Computed values

Compound; Symmetry; Method; Incompressibility [GPa]
O32S8Te7W; P1, #1; DFT-r2SCAN; 24
Be3Ga2Nb3; Cmcm, #63; DFT-r2SCAN; 164
HgC4N2H4Br2; C2/m, #12; r²SCAN+D4; 17
TiV2Mo; Immm; DFT-r2SCAN; 164
CdCuZr; P4/nmm, #129; DFT-r2SCAN; 98
SSbSc2; Pnma, #62; DFT-r2SCAN; 83
B2CrTa2; P4/mbm, #127; DFT-r2SCAN; 295
Ga3InSe4; P3m1, #156; r²SCAN+rVV10; 31
Mn2O6Sr3; I4/mmm, #139; DFT-r2SCAN; 129
Sr3Ga3Ge2TaO14; P321; DFT-r2SCAN; 102
AgMn31N32; I4/mmm; DFT-r2SCAN; 212
C3Ga2V5; R-3m, #166; DFT (LDA); 221
Zr5Si2As2; Cmce; DFT-r2SCAN; 136
Al2BaSe2Te2; Cccm, #66; r²SCAN+rVV10; 28
antiperovskite CInY3; -; DFT-r2SCAN; 83
calcium ferrite-type O4Sc2Sr; -; DFT-PBEsol; 153